{"compound": "a-InGaZnO₄ cooled at a rate of 3 × 10¹² K/s", "system": "H atom (neighbours Zn at 1.81 Å (which has 4 O), Zn at 1.94 Å (4 O); nearest O at 2.32 and 2.58 Å) with the most spin in its sphere at interstitial H (charge 0; as H on metal; nearest metals Zn at 1.8 Å, Zn at 1.9 Å, Ga at 2.5 Å, Zn at 2.8 Å and Ga at 3.2 Å)", "method": "r2SCAN", "remark": "a learned potential made the glass; the structure isn't a minimum in HSE06; this form is never the stable one in HSE06", "s contribution to the local spin moment in the PAW sphere [electrons]": 0.202}